Calculated properties

PBEsol run on CsCl-type NaF finished: hole mass (harmonic mean over directions) = 2.652 m_e
r2SCAN+D3(BJ) run on orthorhombic TiF₂Cl₂ (Cmmm), +1% biaxial strain in (010), no Poisson relaxation (remark: doubtful) finished: hole mass (harmonic mean over directions) = 1.551 m_e
PBE run on tetragonal MgCu₂O₄ (I4₁/a) finished: hole mass (harmonic mean over directions) = 2.924 m_e
r²SCAN run on Sc3Y2Al3N8 (Cm), -2.4% biaxial strain in the (010) plane finished: hole mass (harmonic mean over directions) = 0.567 m_e, energy relative to the unstrained cell = 15.62 meV/atom, mean in-plane stress, positive in tension = -9.430 GPa
PBEsol run on monoclinic ordered GeS₀.₂₅Se₀.₅Te₀.₂₅ (Pm) finished: hole mass (harmonic mean over directions) = 0.506 m_e
LDA run on orthorhombic CaZn₃O₄ (Amm2), under biaxial strain of +2% in the (010) plane (remark: doubtful) finished: hole mass (harmonic mean over directions) = 0.718 m_e
r²SCAN run on 14H-SiC, uniaxial [11̄00] strain of -1.6% finished: hole mass (harmonic mean over directions) = 0.679 m_e, energy relative to the unstrained cell = 4.216 meV/atom, uniaxial stress, positive in tension = -8.123 GPa [experimental value: unstrained SiC (4H, P63mc): hole mass 1 m_e (300 K)]
PBE run on AlTaO4 (Cmc21) (remark: doubtful) finished: hole mass (harmonic mean over directions) = 1.335 m_e
LDA run on rhombohedral LaYAl₂O₆ (R32) finished: hole mass (harmonic mean over directions) = 0.968 m_e
r²SCAN run on orthorhombic ordered Ga₀.₅Al₀.₅P₀.₅Sb₀.₅ (Pmm2) finished: hole mass (harmonic mean over directions) = 0.195 m_e, shear modulus (Hill average) = 41.78 GPa, Young's modulus (Hill average) = 104.1 GPa, Poisson's ratio (Hill average) = 0.246, Vickers hardness (empirical estimate) = 6.308 GPa
SCAN run on pyrite-type HAlO₂, uniaxial [001] strain of +0.8% finished: hole mass (harmonic mean over directions) = 1.125 m_e, energy relative to the unstrained cell = 0.449 meV/atom, uniaxial stress, positive in tension = 3.466 GPa
PBE run on tetragonal Sr₂TiSnO₆ (I4/m), under biaxial strain of -2.4% in the (001) plane (remark: doubtful) finished: hole mass (harmonic mean over directions) = 2.052 m_e
vdW-DF-cx run on InB2N3 (Fmm2) (remark: doubtful) finished: hole mass (harmonic mean over directions) = 1.064 m_e
WC run on trigonal Mg₂ZnO₃ (P3̄m1) finished: hole mass (harmonic mean over directions) = 1.105 m_e
PBEsol run on monoclinic ordered GeSe₀.₅Te₀.₅ (Cm), uniaxial ε_[010] = +1.5%, ε⊥ = 0 (remark: doubtful: the gap is so narrow that the bands may be inverted) finished: hole mass (harmonic mean over directions) = 0.187 m_e
PBEsol run on orthorhombic Cd₂HfO₄ (Pbam) finished: hole mass (harmonic mean over directions) = 1.103 m_e
r²SCAN run on orthorhombic ordered SnZr₀.₅Ti₀.₅O₃ (Pmm2), uniaxial ε_[010] = +3%, ε⊥ = 0 (remark: doubtful) finished: hole mass (harmonic mean over directions) = 0.550 m_e
revPBE run on cubic perovskite SrZrO₃ (remark: doubtful) finished: hole mass (harmonic mean over directions) = 1.317 m_e
PBE run on monoclinic ordered Cd₀.₅Zn₀.₅WO₄ (P2), under biaxial strain of +1.6% in the (100) plane (remark: doubtful) finished: hole mass (harmonic mean over directions) = 1.703 m_e
PBEsol run on cubic ordered Ba₀.₅Ca₀.₅TiO₃ (Fm3̄m), under biaxial strain of -1.5% in the (111) plane (remark: doubtful: the result may have an error that comes from the set-up or the analysis) finished: hole mass (harmonic mean over directions) = 1.121 m_e
GLLB-SC run on trigonal ordered Ga₀.₅Al₀.₅P (P3m1), uniaxial [0001] strain of -0.5% finished: hole mass (harmonic mean over directions) = 0.377 m_e
PBEsol run on Al2AsSb (P-4m2) finished: hole mass (harmonic mean over directions) = 0.185 m_e, shear modulus (Hill average) = 33.58 GPa, Young's modulus (Hill average) = 85.29 GPa, elastic constant C11 = 113.1 GPa, elastic constant C12 = 26.14 GPa
r2SCAN+D3(BJ) run on Al4Se3S (P3m1) finished: hole mass (harmonic mean over directions) = 0.549 m_e
PBEsol run on ZrGeSi2O8 (C2) (remark: doubtful) finished: hole mass (harmonic mean over directions) = 3.121 m_e